DFT results

| formula | space group | case | method | density of electronic states g(E) within roughly 0.2 eV on either side of the Fermi level [states/eV per atom] |
|---|---|---|---|---|
| (10$\bar{1}$0) RuNi$_2$Si$_6$ surface | P$\bar{3}$m1, trigonal | 6.7 Å film | BLYP | 0.408 |
| WP2 | Cmc21 | (010) surface, 22.4 Å film | PBEsol | 0.299 |